DFT results

reaction SiH3CH3* → CH3* + SiH3* on Ru/Si-terminated CsCl-type RuSi(110) precovered with 13.4 O per nm², in-plane cell area 0.97 nm² by harmonic transition-state theory on rev-vdW-DF2 (remark: this method missed its lab check on clean surfaces' barriers; the surface itself rearranges; the layer rearranges into a lower form than its reference; it may split as it lands; the layer has a lower arrangement that the search missed; counts from the reactant's rearranged layer; the top may be too high, as its layer is in a higher form than the reactant's; may include a further rebuilding of the surface) → log10 of the rate constant of the forward reaction in s⁻¹ at 200 °C -30.3, log10 of the rate constant of the forward reaction in s⁻¹ at 300 °C -23.2, log10 of the rate constant of the forward reaction in s⁻¹ at 400 °C -18.2
reaction Ni(iPr-amd)2* + H* → Ni(iPr-amd)* + HiPr-amd* on Al-terminated Ni2Al3(10-11), HiPr-amd: N,N'-diisopropylacetamidine, iPr-amd: N,N'-diisopropylacetamidinate by harmonic transition-state theory on optB88-vdW//rev-vdW-DF2 (remark: the same calculation in rev-vdW-DF2 missed its lab check on barriers; the barrier may be far too high, as the path may not begin at the reactant's lowest pose) → log10 k_fwd (s⁻¹ per site, unit coverages) at 200 °C -5.6, log10 k_fwd (s⁻¹ per site, unit coverages) at 300 °C -2.2, log10 k_fwd (s⁻¹ per site, unit coverages) at 400 °C 0.2, log10 of the reverse reaction rate per site in s⁻¹ at unit coverages and 300 °C -6.5
reaction Co(tmeda)Cl* → Co(tmeda)* + Cl* on Co/Si-terminated CoSi2(110), tmeda: tetramethylethylenediamine by harmonic transition-state theory on RPBE//rev-vdW-DF2 (remark: only an estimate, as no saddle converged) → log10 of the rate constant of the forward reaction in s⁻¹ at 200 °C 10.7, log10 of the rate constant of the forward reaction in s⁻¹ at 300 °C 11.1, log10 of the rate constant of the forward reaction in s⁻¹ at 400 °C 11.3, log10 of the reverse reaction rate per site in s⁻¹ at unit coverages and 300 °C 7.1
reaction Rh(MeCp)(chd)* → Rh(cyclo[CH2CHCHCHCHCH])(MeCp)* + H* on Rh(111) precovered with 7.6 O per nm², 1.57 nm² cell, chd: 1,3-cyclohexadiene by harmonic transition-state theory on r2SCAN+rVV10//rev-vdW-DF2 (remark: the same calculation in rev-vdW-DF2 missed its lab check on clean surfaces' barriers; includes a transfer of charge that depends on the cell, and is probably overstated; the layer has a lower arrangement that the search missed; the layer rearranges into a higher form than its reference, and a lower one may exist; the search may have missed a lower arrangement of the layer; the slab's lower magnetic state isn't used; may be too fast, as any rise to the separated fragments isn't counted) → log10 of the rate constant of the forward reaction in s⁻¹ at 200 °C 7.7, log10 of the rate constant of the forward reaction in s⁻¹ at 300 °C 8.5, log10 of the rate constant of the forward reaction in s⁻¹ at 400 °C 9.1
Ru(CH3CH(CH2)CH3)Cl(CO)3_ads → Ru(CH3C(CH2)CH3)Cl(CO)3_ads + H_ads on Al/Ru-terminated RuAl(110) by harmonic transition-state theory on RPBE//rev-vdW-DF2 (remark: a ligand is bound by another atom than usual) → log10 of the rate constant of the forward reaction in s⁻¹ at 200 °C -3.2, log10 of the rate constant of the forward reaction in s⁻¹ at 300 °C -0.5, log10 of the rate constant of the forward reaction in s⁻¹ at 400 °C 1.5, log10 of the reverse reaction rate per site in s⁻¹ at unit coverages and 300 °C -4.4
reaction Al(iPr-amd)(C2H5)2* → Al(iPr-amd)(C2H5)* + C2H5* on Al/Cu-terminated θ-CuAl2(101), iPr-amd: N,N'-diisopropylacetamidinate by harmonic transition-state theory on rev-vdW-DF2 (remark: this method missed its lab check on barriers) → log10 of the rate constant of the forward reaction in s⁻¹ at 200 °C 8.7, log10 of the rate constant of the forward reaction in s⁻¹ at 300 °C 9.4, log10 of the rate constant of the forward reaction in s⁻¹ at 400 °C 9.9, log10 of the reverse reaction rate per site in s⁻¹ at unit coverages and 300 °C 3.1, log10 of the reactive sticking coefficient at 300 °C -2.4
reaction SiH3N(CH3)2* → N(CH3)2* + SiH3* on Si-terminated IrSi(011) (axes b < a < c) precovered with 19.1 Ir per nm², in-plane cell area 1.57 nm² by harmonic transition-state theory on rev-vdW-DF2 (remark: this method missed its lab check on clean surfaces' barriers; it may split as it lands; only an estimate, as no saddle converged; may be too fast, as any rise to the separated fragments isn't counted; a reactant or product has no intact minimum; further bonds break past the saddle) → log10 of the rate constant of the forward reaction in s⁻¹ at 200 °C 11.9, log10 of the rate constant of the forward reaction in s⁻¹ at 300 °C 12.0, log10 of the rate constant of the forward reaction in s⁻¹ at 400 °C 12.0
step in which adsorbed HCOOH and adsorbed F react to give adsorbed HCOO and adsorbed HF on Ir(100) by harmonic transition-state theory on optB88-vdW//rev-vdW-DF2 (remark: the same calculation in rev-vdW-DF2 missed its lab check on barriers; a lower minimum lies just before the saddle) → log10 k_fwd (s⁻¹ per site, unit coverages) at 200 °C 12.4, log10 k_fwd (s⁻¹ per site, unit coverages) at 300 °C 12.1, log10 k_fwd (s⁻¹ per site, unit coverages) at 400 °C 11.9
the reaction SiCl3F* → SiCl2F* + Cl* on Si-terminated HfSi(210) (axes b < c < a) by harmonic transition-state theory on RPBE//rev-vdW-DF2 (remark: the saddle is mainly another motion than the bond's breaking; the reactant is unbound in this method, so this means little) → log10 of the rate constant of the forward reaction in s⁻¹ at 200 °C 8.4, log10 of the rate constant of the forward reaction in s⁻¹ at 300 °C 9.1, log10 of the rate constant of the forward reaction in s⁻¹ at 400 °C 9.6
the reaction H2* + F* → HF* + H* on Si-terminated Mo5Si3(110) by harmonic transition-state theory on optB88-vdW//rev-vdW-DF2 (remark: the same calculation in rev-vdW-DF2 missed its lab check on barriers; DFT didn't follow the whole path) → log10 k_fwd (s⁻¹ per site, unit coverages) at 200 °C 0.9, log10 k_fwd (s⁻¹ per site, unit coverages) at 300 °C 2.5, log10 k_fwd (s⁻¹ per site, unit coverages) at 400 °C 3.7, log10 of the reverse reaction rate per site in s⁻¹ at unit coverages and 300 °C 9.6
loss of one H atom from adsorbed CH3CH(CH3)OH to the Ru(0001) surface, leaving CH3CH(CH3)O* and H*, at a CO precoverage of 9.8 per nm², in-plane cell area 1.02 nm² by harmonic transition-state theory on RPBE//rev-vdW-DF2 (remark: the barrier may be too high, as the path starts above the reactants' lowest state; may be too fast, as any rise to the separated fragments isn't counted; the reactant is unbound in this method, so this means little) → log10 of the rate constant of the forward reaction in s⁻¹ at 200 °C 0.7, log10 of the rate constant of the forward reaction in s⁻¹ at 300 °C 2.7, log10 of the rate constant of the forward reaction in s⁻¹ at 400 °C 4.2
dissociation of adsorbed CH3CH into adsorbed CH2CH and H on the Si/Ti-terminated Ti5Si3(0001) surface by harmonic transition-state theory on rev-vdW-DF2 (remark: this method missed its lab check on barriers; the program warned about an electronic state) → log10 of the rate constant of the forward reaction in s⁻¹ at 200 °C 5.5, log10 of the rate constant of the forward reaction in s⁻¹ at 300 °C 6.8, log10 of the rate constant of the forward reaction in s⁻¹ at 400 °C 7.8, log10 of the reverse reaction rate per site in s⁻¹ at unit coverages and 300 °C -3.2
the reaction SiH(CH3)3* → SiH(CH3)2* + CH3* on Mo(110) precovered with 10.7 Si per nm², 1.12 nm² cell by harmonic transition-state theory on rev-vdW-DF2 (remark: this method missed its lab check on clean surfaces' barriers; may be too fast, as any rise to the separated fragments isn't counted) → log10 of the rate constant of the forward reaction in s⁻¹ at 200 °C -0.9, log10 of the rate constant of the forward reaction in s⁻¹ at 300 °C 1.3, log10 of the rate constant of the forward reaction in s⁻¹ at 400 °C 2.9, log10 of the reactive sticking coefficient at 300 °C -10.6
bond-breaking step CHCHC* → CHC* + CH* on the Mo/Si-terminated (110) slab of tetragonal MoSi2 by harmonic transition-state theory on optB88-vdW//rev-vdW-DF2 (remark: the same calculation in rev-vdW-DF2 missed its lab check on barriers) → log10 of the rate constant of the forward reaction in s⁻¹ at 200 °C -7.3, log10 of the rate constant of the forward reaction in s⁻¹ at 300 °C -3.6, log10 of the rate constant of the forward reaction in s⁻¹ at 400 °C -1.0, log10 of the reverse reaction rate per site in s⁻¹ at unit coverages and 300 °C -2.3
the reaction Ni(CO)* → Ni* + CO* on Ni/Si-terminated NiSi(010) (axes b < a < c) by harmonic transition-state theory on rev-vdW-DF2 (remark: this method missed its lab check on barriers; the surface itself rearranges; no saddle was found on the path) → log10 of the rate constant of the forward reaction in s⁻¹ at 200 °C 7.9, log10 of the rate constant of the forward reaction in s⁻¹ at 300 °C 8.9, log10 of the rate constant of the forward reaction in s⁻¹ at 400 °C 9.6, log10 of the reverse reaction rate per site in s⁻¹ at unit coverages and 300 °C 13.0
reaction Zr(CH3O)(MeCp)2(CH3)* → Zr(MeCp)2(CH3)* + CH3O* on Si-terminated ZrSi2(021) (axes c < a < b) by harmonic transition-state theory on optB88-vdW//rev-vdW-DF2 (remark: the same calculation in rev-vdW-DF2 missed its lab check on barriers; an earlier saddle may be higher; only an estimate, as no saddle converged) → log10 of the rate constant of the forward reaction in s⁻¹ at 200 °C 2.6, log10 of the rate constant of the forward reaction in s⁻¹ at 300 °C 4.2, log10 of the rate constant of the forward reaction in s⁻¹ at 400 °C 5.3, log10 of the reverse reaction rate per site in s⁻¹ at unit coverages and 300 °C 0.7, log10 of the reactive sticking coefficient at 300 °C -2.7
SiH3N(CH3)2* → N(CH3)2* + SiH3* over CoSi(100) terminated by Co and Si, CH2CHCH2 precoverage 3.4 nm⁻², in-plane cell area 1.17 nm² by harmonic transition-state theory on rev-vdW-DF2 (remark: this method missed its lab check on clean surfaces' barriers; an adsorbed state may be short-lived; it may split as it lands; the layer rearranges into a higher form than its reference, and a lower one may exist; only an estimate, as no saddle converged; may be too fast, as any rise to the separated fragments isn't counted) → log10 of the rate constant of the forward reaction in s⁻¹ at 200 °C -3.8, log10 of the rate constant of the forward reaction in s⁻¹ at 300 °C -1.0, log10 of the rate constant of the forward reaction in s⁻¹ at 400 °C 0.9
the reaction SiH2I2* → SiH2I* + I* on Si-terminated Mo3Si(110) precovered with 7.4 Br per nm², 1.35 nm² cell by harmonic transition-state theory on optB88-vdW//rev-vdW-DF2 (remark: the same calculation in rev-vdW-DF2 missed its lab check on clean surfaces' barriers; the layer rearranges into a higher form than its reference, and a lower one may exist) → log10 of the rate constant of the forward reaction in s⁻¹ at 200 °C -6.6, log10 of the rate constant of the forward reaction in s⁻¹ at 300 °C -3.3, log10 of the rate constant of the forward reaction in s⁻¹ at 400 °C -1.0, log10 of the reverse reaction rate per site in s⁻¹ at unit coverages and 300 °C 8.3
the reaction CH2CHO* → CH2CO* + H* on Pt(111) by harmonic transition-state theory on RPBE//rev-vdW-DF2 → log10 of the rate constant of the forward reaction in s⁻¹ at 200 °C 11.0, log10 of the rate constant of the forward reaction in s⁻¹ at 300 °C 11.4, log10 of the rate constant of the forward reaction in s⁻¹ at 400 °C 11.7, log10 of the reverse reaction rate per site in s⁻¹ at unit coverages and 300 °C 4.3
H2O(ads) → OH(ads) + H(ads) on WSi2(112) (tetragonal, Si termination, O precoverage 14.5 nm⁻²), in-plane cell area 1.24 nm² by harmonic transition-state theory on optB88-vdW//rev-vdW-DF2 (remark: the same calculation in rev-vdW-DF2 missed its lab check on clean surfaces' barriers; the surface itself rearranges; the layer rearranges into a higher form than its reference, and a lower one may exist; the layer has a lower arrangement that the search missed; may include a further rebuilding of the surface; only an estimate, as no saddle converged) → log10 of the rate constant of the forward reaction in s⁻¹ at 200 °C -1.8, log10 of the rate constant of the forward reaction in s⁻¹ at 300 °C 0.9, log10 of the rate constant of the forward reaction in s⁻¹ at 400 °C 2.8
SiH2I2* → SiH2I* + I* over Ni-terminated δ-Ni2Si(100) (axes b < a < c) in the presence of 5.7 Cl per nm², in-plane cell area 1.05 nm² by harmonic transition-state theory on optB88-vdW//rev-vdW-DF2 (remark: the same calculation in rev-vdW-DF2 missed its lab check on clean surfaces' barriers; an adsorbed state may be short-lived; it may split as it lands) → log10 of the rate constant of the forward reaction in s⁻¹ at 200 °C 8.0, log10 of the rate constant of the forward reaction in s⁻¹ at 300 °C 8.7, log10 of the rate constant of the forward reaction in s⁻¹ at 400 °C 9.2
reaction HfH(cyclo[CCHCHCHCH])CpCl* → HfH(cyclo[CCHCHCHCH])(Cp)* + Cl* on Hf/N-terminated HfN(100) by harmonic transition-state theory on rev-vdW-DF2 (remark: this method missed its lab check on barriers) → log10 of the rate constant of the forward reaction in s⁻¹ at 200 °C 9.8, log10 of the rate constant of the forward reaction in s⁻¹ at 300 °C 10.3, log10 of the rate constant of the forward reaction in s⁻¹ at 400 °C 10.6, log10 of the reverse reaction rate per site in s⁻¹ at unit coverages and 300 °C 11.3
reaction Pt(CH2CHCH2)2* → Pt(CH2CHCH2)* + CH2CHCH2* on Si-terminated PtSi(011) (axes b < a < c) precovered with 5.7 Cl per nm², in-plane cell area 1.58 nm² by harmonic transition-state theory on rev-vdW-DF2 (remark: this method missed its lab check on clean surfaces' barriers; the saddle is mainly another motion than the bond's breaking; may be too fast, as any rise to the separated fragments isn't counted) → log10 of the rate constant of the forward reaction in s⁻¹ at 200 °C 8.9, log10 of the rate constant of the forward reaction in s⁻¹ at 300 °C 9.7, log10 of the rate constant of the forward reaction in s⁻¹ at 400 °C 10.2, log10 of the reactive sticking coefficient at 300 °C, neglecting site blocking by the layer -4.0
SiH2Br2_ad → SiHBr2_ad + H_ad on TiSi2(021) (C49 phase, Si termination, axes b > c > a) by harmonic transition-state theory on optB88-vdW//rev-vdW-DF2 (remark: the same calculation in rev-vdW-DF2 missed its lab check on barriers; the path may rise further; only an estimate, as no saddle converged) → log10 of the rate constant of the forward reaction in s⁻¹ at 200 °C 7.4, log10 of the rate constant of the forward reaction in s⁻¹ at 300 °C 8.2, log10 of the rate constant of the forward reaction in s⁻¹ at 400 °C 8.7, log10 of the reverse reaction rate per site in s⁻¹ at unit coverages and 300 °C 0.6, log10 of the reactive sticking coefficient at 300 °C -4.2